| crystal | space group | system | theory | bandgap of the input band structure (HSE06 with SOC) [eV] |
|---|---|---|---|---|
| rhombohedral GeAsTe₃ | R3̄ | temperature: 600, bands: hse06, carriers: holes, doping: 19 | r2SCAN's bands fitted to HSE06's (with spin-orbit coupling) | 1.40 |
| hexagonal Si₂Te₃ | P6₁22 | - | r2SCAN's bands fitted to HSE06's (with spin-orbit coupling) | 2.46 |
| BaB2Se6 | Cmce | temperature: 300, bands: hse06, carriers: holes, doping: 19 | r2SCAN's bands fitted to HSE06's (with spin-orbit coupling) | 2.62 |
| GaGe2SbTe6 | R3 | temperature: 600, bands: hse06, carriers: holes, doping: 19 | r2SCAN's bands fitted to HSE06's (with spin-orbit coupling) | 0.67 |
| cubic NaCu₃TiSe₄ | P4̄3m | temperature: 300, bands: hse06, carriers: electrons, doping: 19 | r2SCAN's bands fitted to HSE06's (with spin-orbit coupling) | 2.37 |
| tetragonal CsN₃ | - | temperature: 600, bands: hse06, carriers: holes, doping: 19 | r2SCAN's bands fitted to HSE06's (with spin-orbit coupling) | 5.49 |
| tetragonal CuCdAuSiTe₄ | I4̄ | temperature: 600, bands: hse06, carriers: electrons, doping: 19 | r2SCAN's bands fitted to HSE06's (with spin-orbit coupling) | 0.88 |
| cubic PtN₂ | Pa3̄ | temperature: 600, bands: hse06, carriers: electrons, doping: 21 | r2SCAN's bands fitted to HSE06's (with spin-orbit coupling) | 2.64 |
| Te8S | C2 | temperature: 600, bands: hse06, carriers: holes, doping: 19 | r2SCAN's bands fitted to HSE06's (with spin-orbit coupling) | 0.47 |
| orthorhombic Ag₂GeTeSe₂ | Cmc2₁ | temperature: 600, bands: hse06, carriers: holes, doping: 19 | r2SCAN's bands fitted to HSE06's (with spin-orbit coupling) | 0.80 |
| MoTe2 | P63/mmc | - | r2SCAN's bands fitted to HSE06's (with spin-orbit coupling) | 0.86 |
| Zn2BiSb3 | P21/c | - | r2SCAN's bands fitted to HSE06's (with spin-orbit coupling) | 0.44 |
| YAgTe2 | R3m | temperature: 900, bands: hse06, carriers: holes, doping: 19 | r2SCAN's bands fitted to HSE06's (with spin-orbit coupling) | 1.03 |
| Cs2Pd3SnSe6 | R-3m | temperature: 300, bands: hse06, carriers: holes, doping: 19 | r2SCAN's bands fitted to HSE06's (with spin-orbit coupling) | 1.52 |
| Ca7Ge2Bi2 | R-3m | temperature: 900, bands: hse06, carriers: holes, doping: 19 | r2SCAN's bands fitted to HSE06's (with spin-orbit coupling) | 0.82 |
| BaLa2ZnS5 | I4/mcm | - | r2SCAN's bands fitted to HSE06's (with spin-orbit coupling) | 2.33 |
| Tl4SrTe3 | I4/mcm | temperature: 600, bands: hse06, carriers: holes, doping: 19 | r2SCAN's bands fitted to HSE06's (with spin-orbit coupling) | 0.47 |
| wurtzite AlAs | P63mc | temperature: 300, bands: hse06, carriers: holes, doping: 19 | r2SCAN's bands fitted to HSE06's (with spin-orbit coupling) | 2.29 |
| tetragonal AgInSiTe₄ | I4̄ | temperature: 900, bands: hse06, carriers: electrons, doping: 19 | r2SCAN's bands fitted to HSE06's (with spin-orbit coupling) | 1.63 |
| trigonal AgScSe₂ | P3m1 | temperature: 900, bands: hse06, carriers: electrons, doping: 19 | r2SCAN's bands fitted to HSE06's (with spin-orbit coupling) | 1.92 |
| orthorhombic ordered TlSe₀.₅S₀.₅ | Fmmm | temperature: 600, bands: hse06, carriers: holes, doping: 19 | r2SCAN's bands fitted to HSE06's (with spin-orbit coupling) | 0.66 |
| tetragonal Ag₂ZnGeTe₄ | I4̄ | temperature: 900, bands: hse06, carriers: holes, doping: 19 | r2SCAN's bands fitted to HSE06's (with spin-orbit coupling) | 0.72 |
| monoclinic TlNbSe₃ | P2₁/c | temperature: 600, bands: hse06, carriers: electrons, doping: 19 | r2SCAN's bands fitted to HSE06's (with spin-orbit coupling) | 0.66 |
| Sr6GeN2Se | Pmn21 | temperature: 600, bands: hse06, carriers: holes, doping: 19 | r2SCAN's bands fitted to HSE06's (with spin-orbit coupling) | 0.78 |